β-Ga2O3, substitutional Fe impurity at the Ga site (FeGa), Ga_oct site, q = +1, 2 unpaired electrons / r2SCAN / nearest-neighbor Fe–O distance: 1.85 Å / spring constant for stretching between iron and the closest oxygen atom: 7.7 eV/Å² / 2nd to 3rd shortest Fe–O interatomic distance: 1.88 Å / k_stretch(Fe–O) for the 2nd–3rd closest O atoms to Fe: 7.8 eV/Å² / distance between Fe and its 4th closest O neighbour: 1.90 Å / Fe–O stretching force constant for the 4th nearest O atom: 5.6 eV/Å²
CoCl2(10-14) with one added CoCl2 unit, ligand transfer Cl* + Al(CH3)3 → CH3* + AlCl(CH3)2, which hands CH3 to the added Co atom (originally bonded to 4 Cl), 1.49 nm² cell / HSE06-D3(BJ)//r²SCAN+rVV10 (remark: r2SCAN+rVV10 missed its lab check on barriers; a higher saddle may lie on the way; a lower path may exist; the products lie above the transition state; the saddle covers only part of the step) / energy barrier from the adsorbed state: 0.20 eV / TS energy relative to separated reactants: -0.94 eV / overall barrier including desorption (largest rise from any state to a later one): 1.63 eV
MgF2(110) slab, reaction Mg* + 2 F* + 2 SiI4(g) → Mg vacancy + MgI2(g) + 2 SiFI3(g) at a top Mg atom (originally bonded to 5 F), periodic surface cell, 1.58 nm² in area / ωB97M-V//r²SCAN+rVV10 (remark: r2SCAN+rVV10 missed its lab check on which materials etch) / net reaction energy per atom removed: 4.25 eV
silicon-doped c-BN (F-43m) (Si on 1.56% of N sites, 1.3×10²¹ Si atoms per cm³), neutral impurities periodically arranged on sites of 3m symmetry, undoped crystal's r2SCAN cell dimensions, no spin-orbit interaction / TASK on r²SCAN geometries (remark: not checked against measurements; another form is close in energy, and other methods may prefer it) / calculated mean energy of the second-lowest minority-spin impurity band in the gap above the valence band edge: 2.81 eV / calculated band bottom of the second-lowest minority spin impurity band in the band gap above the valence band maximum: 2.55 eV / calculated second-lowest minority-spin in-gap impurity band, top above E_VBM: 3.03 eV / band filling of the second-lowest minority-channel impurity band inside the gap: 0.0 % / Si weight of the second-lowest minority-spin in-gap impurity band: 27 % / contribution from atoms neighbouring the Si impurity to the second-lowest-lying minority-spin defect band in the gap: 32 %